{"formula": "InSc2N3", "sg": "No. 164", "case": "(10-10) surface, 5.6 Å thick layer", "xc": "GGA-PBE", "electron affinity (EA) [eV]": 3.47}
{"formula": "rhombohedral Sb2Se3", "sg": "R-3m", "case": "sheet, 3 layers", "xc": "r2SCAN+D4", "electron affinity (EA) [eV]": 4.88, "measured": "Sb2Se3 (Pnma): electron affinity 4.15 eV"}
{"formula": "GaIn3P2As2", "sg": "No. 8", "case": "(010) surface, 4.2 Å thick layer", "xc": "MS2", "electron affinity (EA) [eV]": 3.63}
{"formula": "AlInO3", "sg": "No. 161", "case": "(11-20) surface, 5.2 Å thick layer", "xc": "GGA-PBE", "electron affinity (EA) [eV]": 4.87}
{"formula": "CuPt-ordered Ga2PAs", "sg": "R3m", "case": "(11-20) surface, 7.8 Å film", "xc": "HSE06@PBE", "electron affinity (EA) [eV]": 3.79}
{"formula": "ScTeI", "case": "free-standing 2D crystal", "xc": "GGA-PBE", "remark": "doubtful", "electron affinity (EA) [eV]": 4.46}
{"formula": "3R-WS2", "sg": "R3m", "case": "sheet, 3 layers", "xc": "GGA-PBEsol", "remark": "doubtful", "electron affinity (EA) [eV]": 4.09}
{"formula": "theta-Al2O3", "case": "(001) surface, 11.0 Å thick layer", "xc": "PBEsol+D3", "electron affinity (EA) [eV]": 4.06, "measured": "Al2O3 (phase not stated): electron affinity 1 eV"}